Computed values

Calculations on monoclinic AcBO3 (P2_1/m, no. 11) with DFT-r2SCAN yield a bulk modulus of 101 GPa.
With DFT-r2SCAN, we obtain for Sc2TiN3 (I4/mmm) a magnetization M of 0.00 μ_B/atom.
With DFT-r2SCAN, we obtain for hexagonal CaRhGeH (P-6m2, no. 187) a heat of formation of -0.60 eV atom⁻¹.
With r2SCAN+rVV10, we obtain for trigonal Tb5O4I3Cl4 (P3, no. 143) a volume per atom of 26.3 A^3/atom.
Calculations on CaC2-type YC2 with DFT-r2SCAN yield a highest zone-centre vibrational wavenumber excluding the longitudinal-optical (LO) shift of 1675 cm-1, a lowest optical phonon frequency of 328 cm-1 and a r.m.s. frequency √⟨ω²⟩ of the vibrational modes of 633 cm-1.
Calculations on tetragonal TiRuIrIn (P4_2/mmc, no. 131) with linear response in r2SCAN yield a λep (r2SCAN) of 0.10.
With r2SCAN+rVV10, for the best-conducting or the mean polarisation, we obtain for NbSeS (P63mc) a lowest plasmon energy for the electric field along the most conductive direction or averaged over directions of 0.50 eV.
With DFT-PBEsol, we obtain for tetragonal Rh2IrH2 (I4/mmm, no. 139) a heat of formation of 0.04 eV atom⁻¹.
With r2SCAN, for one domain at 0 K, we obtain for tetragonal Na5Li4Ta3S12 (I-42m, no. 121) a magnitude of d33 along [001] of 0.0 pC/N.
With DFT-HSE06, we obtain for rhombohedral K4ZnP2 (R-3m, no. 166) a theoretical VBM–CBM gap of 1.63 eV.
With DFT-r2SCAN, we obtain for orthorhombic SnICl (Pmn2_1, no. 31) a high-frequency dielectric constant of 6.14.
With DFT-r2SCAN, we obtain for rhombohedral HfNb3GaC3 (R3m, no. 160) a magnetization M of 0.00 μ_B/atom.
Calculations on monoclinic Rb2SnCl4 (C2/m, no. 12) with DFT-HSE06 yield a theoretical minimum direct band gap of 3.70 eV and a theoretical band-gap energy (incl. SOC) of 3.35 eV.
With r2SCAN+rVV10, we obtain for orthorhombic Na3AlAs2 (Ibam, no. 72) a magnetization M of 0.00 μ_B/atom.
With DFT-r2SCAN, we obtain for BaZn2Bi2 (I4/mmm) a heat of formation of -0.45 eV atom⁻¹.
Calculations on orthorhombic SiAsH (Pnma, no. 62) with HSE06+D3 yield a heat of formation of -0.04 eV atom⁻¹.
With DFT-r2SCAN, we obtain for trigonal ThAg2P2 (P-3m1, no. 164) a volume per atom of 21.1 A^3/atom.
Calculations on tetragonal LiV2ReO9 (P4/n, no. 85) with DFT-r2SCAN (remark: without LO-TO splitting) yield a top zone-centre optical mode of 1072 cm-1.
Calculations on monoclinic Y2MgSe4 (P2/m, no. 10) with perturbation theory for the dielectric response (r2SCAN) yield a high-frequency dielectric constant ε∞ used in the polaron model of 6.42.
Calculations on PdCuZn2 (Fm-3m) with DFT-PBE yield a magnetization M of 0.00 μ_B/atom.
Experimentally, LiAlAs2O7 (monoclinic) has a density of 4.146 g/cm³ (calculated from lattice parameters, X-ray). With r2SCAN+rVV10, we obtain for LiAlAs2O7 (C2) a ρ of 4.18 g/cm3, a formation energy with respect to competing phases of 0 meV per atom and a cohesive energy of the solid of 4.89 eV atom⁻¹.
Calculations on tetragonal Ta4Ir5Sb5 (I-4, no. 82) (nonmagnetic calculation) with DFT-HSE06 yield a heat of formation of -0.69 eV atom⁻¹.
Calculations on tetragonal La2Ag2Ti3O10 (I4/mmm, no. 139) with DFT-r2SCAN yield a high-frequency dielectric constant of 5.58, a lowest optical phonon frequency of 12 cm-1, a frequency of the highest optical mode at the Γ point (LO–TO splitting included) of 866 cm-1 and an Ag vibrational wavenumber (in phase with its own images) of 68 cm-1.
Calculations on hexagonal ZrNbB4 (P6/mmm, no. 191) with DFT-r2SCAN yield a ρph(300 K) along the best-conducting direction (r2SCAN) of 6.12 μΩ cm, a r2SCAN electrical resistivity anisotropy ratio (max/min) of 1.26, a phonon-limited electrical resistivity at 77 K from the Ziman formula of 0.40 μΩ cm, a temperature coefficient of resistivity (TCR) due to electron-phonon scattering at room temperature, calculated with r2SCAN of 0.49 % per K, a τ_Drude (300 K, r2SCAN) of 15.1 fs and a plasma energy ħω_p (r2SCAN) of 7.01 eV.